First-principles data

## LaC2 on 3C-SiC(110)
r²SCAN with HSE06 band edges results
remark: this method failed its lab check
φ_Bn: 0.69 eV
φ_Bp: 1.53 eV

## Ru(0001) on TiO2(001) (brookite structure)
r²SCAN+rVV10 with HSE06 band edges results
φ_Bn: 0.82 eV
observed: Ru on TiO2: Schottky barrier for electrons = 0.6 eV (in air, 400 A thick Ru film; falls to zero in hydrogen)

## HfTe₃(001) [P2₁/m]/SrGd₂O₄(001) [Pnma] interface
r²SCAN+rVV10 with HSE06 band edges results
remark: this method failed a lab check: a barrier's change between two metals on one substrate; 4f levels left out
φ_Bn: 2.64 eV
φ_Bp: 2.45 eV

## CrSb(0001) [P6₃/mmc]/AgGaTe₂(110) [I-42d] interface
r²SCAN+rVV10 with HSE06 band edges results
remark: this method failed a lab check: a barrier's change between two metals on one substrate
φ_Bn: 0.60 eV
φ_Bp: 0.45 eV

## HfSi/diamond(110) Schottky contact
r²SCAN with HSE06 band edges results
remark: this method failed its lab check
φ_Bn: 4.26 eV
φ_Bp: 1.03 eV

## MoS₂ monolayer/a-La₀.₆Ta₀.₄O₁.₉ interface
r²SCAN with hybrid band edges results
remark: a learned potential made the glass; this method failed its lab check
conduction band offset (CBO, barrier for electrons): 3.20 eV
valence band offset (VBO, barrier for holes): 0.585 eV

## LiYF₄(112) covered by CuZn(110)
r²SCAN+rVV10 with HSE06 band edges results
φ_Bn: 4.04 eV

## ZrC on c-BN(001)
r²SCAN with HSE06 band edges results
remark: this method failed its lab check
φ_Bn: 3.46 eV
φ_Bp: 2.32 eV